When orthorhombic Sr2SbNbO6 (space group Pmm2) is calculated with PBEsol, the mean electron effective mass is 1.88 m_e. When monoclinic Pb4SSeTe2 (space group Pm) is calculated with rVV10 (remark: doubtful), the mean electron effective mass is 0.66 m_e. We ran r2SCAN on a sheet of InGa5Te6 (-1.2% biaxial strain in its plane) and found that its mean electron effective mass is 0.39 m_e. We ran RPBE on Mg2PBr (space group R3m) and found that its mean electron effective mass is 0.22 m_e. We ran PBE on orthorhombic Ge2CO6 (space group C222) and found that its mean electron effective mass is 0.48 m_e. We ran r2SCAN+D3(BJ) on ZnSiN2 (space group P3m1) and found that its mean electron effective mass is 0.27 m_e. When tetragonal InGaPAs (space group P-4m2) is calculated with PBE+SOC, the mean electron effective mass is 0.04 m_e. When HO (space group P41212) is calculated with rSCAN (remark: doubtful), the mean electron effective mass is 2.26 m_e. When monoclinic hafnium(IV) oxide (+2.4% uniaxial strain along [010], other dimensions held) is calculated with r2SCAN, the mean electron effective mass is 1.35 m_e. When orthorhombic Al2SbPO8 (space group P222) is calculated with PBE+D3(BJ), the mean electron effective mass is 0.71 m_e. When RbAgCl2 (space group P-3m1) is calculated with PBEsol, the mean electron effective mass is 0.35 m_e. When rhombohedral Li2ZrWO6 (space group R3) is calculated with PBEsol (remark: doubtful), the mean electron effective mass is 1.26 m_e.